First-principles data

β-Si3N4(0001) with 6.0 NH2 and 6.0 NH per nm², gain peak (mostly the rock of CH3 bonded to N) in the infrared difference spectrum (after less before, reacting groups only, field normal to the surface, 20 cm-1 line width) of the step N-H* + SiMe2(NMe2)2 → N-SiMe2(NMe2)* + HNMe2, 1.5 nm² cell; r²SCAN+rVV10 (remark: not checked against measurements; the product may have lower forms); increase in I_IR per cell, reported as one line of the same peak amplitude 11 km/mol
rock salt AlN with Zn on 8.33% of the cation sites and Ti on 8.33% of the cation sites, stress-free, one quasi-random Al40Zn4Ti4N48 cell; r²SCAN+rVV10 (remark: this method missed its lab check); relative energy with respect to the wurtzite phase 268.6 meV per formula unit
gaseous MoO3, name: molybdenum trioxide; ωB97M-V//ωB97X-D3(BJ); O 2p character of the vertically ionized orbital 98 %; root-mean-square (RMS) radius of the orbital from which the electron is removed in vertical ionization 1.6 Å
tetragonal barium titanate, Zr_Ti center; r2SCAN (remark: the perfect host is probably unstable at 0 K); zirconium Bader net charge at a total defect charge of 0 2.61 e
layered Ruddlesden-Popper perovskite Sr₅Ti₄O₁₃, (001) film at -1% biaxial strain, space group Ccce, the ideal Ruddlesden-Popper cell's axes a ≤ b; PBEsol on r²SCAN+rVV10 geometries (remark: not checked against measurements); average Born effective charge of Sr along the a axis 2.48 e; average Born dynamical charge of Sr along b 2.48 e; mean Z*_cc(Sr) 2.66 e; average Born effective charge of Ti along the a axis 7.26 e; average Born dynamical charge of Ti along b 7.26 e; mean Z*_cc(Ti) 6.26 e
Al-doped Σ7 (321)[1̄11] symmetric tilt grain boundary of bcc Mo, substituted for Mo, areal solute concentration 1.08 atoms/nm²; PBEsol + Landauer transport (remark: the same calculation in r2SCAN missed its lab check on pure metals' clean boundaries; may not be converged); ΔRA relative to the clean boundary 0.099 fΩ m²; specific resistance 0.838 fΩ m²; mean electron reflectance 50.8 %; Landauer conductance per unit area 0.6063 ×10¹⁵ S/m²
OH-terminated amorphous Al₂O₃ (7.2 OH nm⁻²), reaction O-H* + MoCl5 → O-MoCl4* + HCl at a full inhibitor layer of butanoic acid (bound by nPrCOOH + OH* → C4H7O2* + H2O; 4.5 per nm²), less one molecule per cell,, 1.11 nm² surface unit cell; r²SCAN+rVV10 (remark: not checked against measurements; an unconfirmed saddle; one patch of a glass that a learned potential made; the reference layer relaxed to a lower form; the slab has a lower form); transition-state energy referenced to the reactants at infinite separation 0.47 eV; activation barrier from the adsorbed state 1.92 eV; change in transition-state energy on inhibition, inhibited minus uninhibited, most favourable site on each surface 1.78 eV
amorphous form of Ga₂O₃, O atom (neighbours Ga at 1.97 Å (which has 4 O), Ga at 2.00 Å (5 O), Ga at 2.03 Å (5 O), Ga at 2.24 Å (5 O)), no defects, quench #2; LAK ΔSCF on r²SCAN geometries (remark: not checked against measurements; a learned potential made the glass); core-electron binding energy shift ΔCEBE of O 1s from the O mean in the defect-free film 0.35 eV
OH-terminated amorphous SiO₂ (4.1 OH nm⁻²), bis(cyclopentadienyl)cobalt adsorbed on a full inhibitor layer of bis(dimethylamino)dimethylsilane (bound by SiMe2(NMe2)2 + H* → SiC4H12N* + C2H7N; 2.1 per nm²), 1.45 nm² surface unit cell; transition-state theory on r²SCAN+rVV10 (remark: not checked against measurements; one patch of a glass that a learned potential made; the slab has a lower form; with estimated vibrations); E_a(molecular desorption, 250 °C) in the Arrhenius rate law 0.61 eV; base-10 logarithm of the Arrhenius A factor for non-dissociative desorption in s⁻¹ at 250 °C 16.2; log10[k_des,mol (s⁻¹)] at 150 °C 8.9; log10[k_des,mol (s⁻¹)] at 250 °C 10.3; log10[k_des,mol (s⁻¹)] at 350 °C 11.3
a-InGaZnO₄ at a low density of 5.53 g/cm³, O atom (bonded to 2 In and 1 Zn; to 2 In and 2 Zn without the defect; 3.00 Å from the defect) at interstitial H (charge -1; as H on metal; nearest metals In at 1.7 Å, Ga at 2.9 Å, In at 2.9 Å, Ga at 3.4 Å and Ga at 3.5 Å); r2SCAN (remark: not checked against measurements; a learned potential made the glass; usually not the lowest form at this charge; includes a lasting rearrangement of the glass; without the cell's charged background, about 0.2 eV higher per unit of positive charge; with the core hole its sign may differ); O 1s binding energy shift without final-state effects, relative to the O average in the defect-free film -0.59 eV; initial-state ΔBE(O 1s) vs. the same atom without the defect -0.42 eV
clean W(110) surface, reaction Mo(cht)(CO)3 → C10H7MoO3* + H* (by C-H scission; Mo(cht)(CO)3 = tricarbonyl(cycloheptatriene)molybdenum) at a full inhibitor layer of acetic acid (bound by AcOH → C2H3O2* + ½ H2; 7.4 per nm²), 1.48 nm² periodic slab, gas held at 10 Pa; transition-state theory on r²SCAN+rVV10 (remark: not checked against measurements; from a constrained structure, not a true saddle; the inhibitors move aside, over an unknown barrier; with estimated vibrations); log10 of the first-order pre-exponential factor for reaction of the adsorbed species in s⁻¹ at 250 °C 9.4; lg(k/s⁻¹) for the reaction starting from the adsorbed state, 250 °C -57.0
dissociative electron ionisation of an isolated MoFCl molecule into MoCl⁺, atomic fluorine and 2 outgoing electrons; CCSD(T)//ωB97X-D3(BJ) (remark: not checked against measurements); thermochemical threshold E_th(0 K) 13.24 eV
bare (100) face of TiN, reaction [C2H3O2]* + HfCl4 → Cl* + [C2H3O2]HfCl3* at a full inhibitor layer of acetic acid (bound by AcOH → C2H3O2* + ½ H2; 5.6 per nm²), 1.78 nm² periodic slab, gas held at 10 Pa; transition-state theory on r²SCAN+rVV10 (remark: not checked against measurements; from a constrained structure, not a true saddle; with estimated vibrations); Arrhenius activation energy for reaction from the adsorbed state (250 °C) 1.18 eV; log10 of the first-order pre-exponential factor for reaction of the adsorbed species in s⁻¹ at 250 °C 11.6; lg(k/s⁻¹) for the reaction starting from the adsorbed state, 250 °C 0.2; log10 of the reactive sticking probability at 250 °C -13.6
amorphous indium gallium zinc oxide with an atomic ratio of In:Ga:Zn = 1:1:2, O atom (neighbours Ga at 1.86 Å (which has 4 O), Zn at 2.09 Å (3 O), In at 2.12 Å (6 O), Zn at 2.13 Å (4 O); 3.5 Å from the defect) at an O vacancy (charge 0; the missing O was bonded to 3 In and 1 Zn; nearest metals In at 1.8 Å, Zn at 1.8 Å, In at 2.2 Å, In at 2.9 Å and Zn at 3.7 Å); r2SCAN (remark: such values missed their lab check; a learned potential made the glass; the sign means little, as η is near 1); NQCC C_Q for ¹⁷O -2.02 MHz; EFG asymmetry parameter η 0.83
polar o-phase of ZrO₂ (Pca2_1) with Ge substituting 3.12% of the cations and 3.12% of the O sites left vacant without charge compensation, zero pressure, single Zr₃₁GeO₆₂ SQS realization, uniform (no nucleation or domain walls) switching through the tetragonal phase; LDA (remark: the same calculation in r2SCAN+rVV10 missed its lab check; real films switch at far lower fields); intrinsic coercive field for forward switching, from the steepest slope of the energy path 9.4 MV/cm; intrinsic switching field from the maximum slope of the energy path, backward 10.4 MV/cm
Si(100)-(2×1), with one H on each dimer atom, Cl atom (bonded to Nb; Cl-Nb 2.33 Å; one of 4 alike) of intact adsorbed NbCl5, coverage 0.85 per nm²; PBEsol ΔSCF on r²SCAN+rVV10 geometries (remark: its lab check passed, but had no case like this; less sure, as electrons probably drifted into a level that the hole pulls down); E_B(Cl 2p3/2) (adsorbate-free surface E_vac = 0, calibrated to one experimental line) 203.66 eV